First-principles data

- alpha-GaN, complex formed by a manganese-on-gallium substitution and a phosphorus-on-nitrogen substitution (MnGa–PN), charge +2, spin 1, about C3v symmetry, nucleus: Mn with 3 N at 1.80 Å and 1 P at 2.16 Å, part of the defect and with the most spin: r²SCAN on HSE06 geometries (remark: not checked against measurements) quadrupole coupling eQVzz/h of ⁵⁵Mn 15.2 MHz
- cubic diamond (C), Mn substitutional, charge +1, spin 1, about C3v symmetry, nucleus: Mn with 12 C at 1.77 to 2.56 Å, part of the defect and with the most spin: HSE06 (remark: not checked against measurements) quadrupole coupling eQVzz/h of ⁵⁵Mn 1.05 MHz